We ran DSH on K6OSe2 (space group P-3m1) ([1-100]–[0001] shear strain: +3%) and found that its calculated band gap is 3.84 eV. We ran r2SCAN on PtCuGaCd (space group F-43m) and found that its formation energy from the elements is -0.22 eV per atom.